First-principles data

Calculations on vanadium incorporated on the Si sublattice (next to 2 Si and 2 Sn) in ordered Si0.5Ge0.25Sn0.25 (Pmm2) (-2.4% (001) epitaxial strain ({001} in tetragonal indexing), dopant fraction 1/16) with DFT-LDA (remark: doubtful) yield a substitution energy of 2.78 eV.

With DFT-LDA, we obtain for Pb incorporated on the Bi sublattice (site 1 of 2) in ScBi2FeO6 (R3) (substitution level 1/6) (remark: doubtful: it includes the strain energy of another functional's geometry) a substitution energy of 0.25 eV.

With GGA-PBEsol, we obtain for a neutral Sc monovacancy (site 1 of 3) in Sc5InN6 (P-3m1) (36-atom simulation cell, with respect to the elemental phases) (remark: doubtful) a formation energy E_f of 9.45 eV.

Calculations on a (110)-oriented surface of chromium tetraboride (CrB4) (Immm) (9.7-Å-thick slab) with GGA-PBE (remark: doubtful) yield a DOS within ~0.2 eV of E_F of 0.327 states/eV per atom.

Calculations on a monoclinic gallium oxide(001) slab (22.6-Å-thick slab) with r²SCAN yield a valence band maximum below the vacuum level of 7.06 eV.

Calculations on the (001) surface of rock-salt ZrN (Fm-3m) (13.7 Å film) with optB88-vdW yield a vacuum work function of 2.61 eV. Measurements on ZrN (Fm-3m) find a work function of 3.9 eV.

Calculations on TaNbCN (P3m1) with DFT-LDA yield a DOS within ~0.4 eV of E_F of 0.372 states/eV per atom.

With HSE06@PBE, we obtain for a (11-20) film of RbSrCO3F (about 8 Å thick, with Se for the outermost O) a calculated lowest direct bandgap of 3.652 eV.

Calculations on a (110)-oriented film of cadmium oxide (CdO) (~8 Å thick, outermost Cd replaced by Hg) with HSE (remark: doubtful: this k-mesh is coarse for a metal) yield a vacuum work function of 5.87 eV.

Calculations on MoReS4 (C2/m) with PBE+D3(BJ) yield an a-axis lattice constant of 24.69 angstrom, a lattice constant b of 3.113 angstrom, a lattice parameter c of 5.447 angstrom, a density of 6.672 g cm⁻³, a ⟨d_NN⟩ of 2.386 angstrom and a ∠(a, c) of the conventional cell of 102.6 °.

Calculations on the neutral Cu interstitial in CaMgZn4As4 (P-1) (30-atom simulation cell, with respect to the elemental phases) with r²SCAN (remark: doubtful: it includes the strain energy of another functional's geometry) yield a formation energy E_f of 1.88 eV.

Calculations on a neutral N monovacancy in HfMoN2 (P-6m2) (36-atom simulation cell, with respect to the elemental phases) with revPBE (remark: doubtful: it includes the strain energy of another functional's geometry) yield a formation energy E_f of 0.21 eV.

Calculations on MgCdZnTe3 (P63mc) with DFT-LDA yield a m_h* (harmonic average over directions) of 0.236 m0.

Calculations on BaPbHf2O6 (I4mm) with SevenNet-l3i5 (machine-learned potential) yield an average volume per atom of 14.7 Å³/atom.

Calculations on an Ag3AuS2(0001) slab (R32) (11.0-Å-thick slab) with GGA-PBEsol yield a calculated lowest direct bandgap of 0.781 eV.

Calculations on Si3Ge (P-4m2) with PET-MAD-S 1.6 (machine-learned potential) yield a bulk modulus B of 83 GPa.

Calculations on the (001) surface of EuTe (Fm-3m) (6.4 Å film) with GGA-PBEsol yield a vacuum work function of 3.10 eV. In the lab, EuTe (Fm-3m) shows a work function of 3.6 eV.

Calculations on Y2Mn2AlSb (Amm2) with MACE-MPA-0 (machine-learned potential) (remark: without LO-TO splitting) yield a highest optical phonon frequency at Γ of 240 cm⁻¹.

With GGA-PBEsol, we obtain for a rock-salt aluminum nitride(110) slab (7.2-Å-thick slab) a CBM depth below vacuum of 3.78 eV. In experiments on AlN (P63mc), the electron affinity is 1.9 eV.

With r²SCAN, we obtain for a sheet of ScAgP2S6 (P-31c) (2 layers) a CBM depth below vacuum of 4.13 eV.

With HSE, we obtain for an atomically thin sheet of molybdenum diselenide (MoSe2) a CBM depth below vacuum of 3.82 eV.

With DFT-LDA, we obtain for an atomically thin sheet of carbon (C) (Fmmm) (layer number N = 1) (remark: doubtful: it includes the strain energy of another functional's geometry) a cleavage energy E_cl of 0.14 J m⁻².

Calculations on a PVO4(100) slab (I-4) (7.9-Å-thick slab) with WC yield a net magnetization of 0.33 μ_B/atom.

With GGA-PBE, we obtain for Sb incorporated on the Pb sublattice in PbB2SiO6 (R-3) (substitution level 1/4) a net μ_spin per cell of 0.997 μB and a highest spin moment of any atom of 0.374 μB.

Calculations on a (0001)-oriented surface of indium (In) (P6_3/mmc) (19.4-Å-thick slab) with PBEsol+D3(BJ) yield a DOS within ~0.2 eV of E_F of 0.467 states/eV per atom.

Calculations on a β′-AgCd(110) slab (11.7-Å-thick slab) with r²SCAN+D3(BJ) (remark: doubtful: it includes the strain energy of another functional's geometry) yield a surface energy of 1.11 J m⁻².

With PBE+D3, we obtain for ZnCd3Cl6Br2 (P3m1) (remark: doubtful: it includes the strain energy of another functional's geometry) a mixing energy relative to Cd2Cl3Br and Zn2Cl3Br in the P3m1 structure of 12.09 meV atom⁻¹.

Calculations on the (10-10) surface of CsCaBr3 (P63/mmc) (13.4 Å film) with PBE0@PBE yield a calculated E_g of 6.58 eV.

With HSEsol, we obtain for a (001)-oriented film of thorium digermanide (ThGe2) (~10 Å thick, outermost Th replaced by Zr) a calculated E_g of 0.00 eV.

With DFT-LDA, we obtain for a SnCSi6(11-20) slab (R3m) (7.5-Å-thick slab) (remark: doubtful: it includes the strain energy of another functional's geometry) a surface energy of 1.03 J m⁻².

With PBE0@PBE, we obtain for a Ga5AlN6(10-10) slab (P31m) (9.6-Å-thick slab) a calculated E_g of 3.87 eV.

Calculations on an Al2GeSiO7(010) slab (Cm) (11.8-Å-thick slab) with GGA-PBEsol yield a CBM depth below vacuum of 4.22 eV.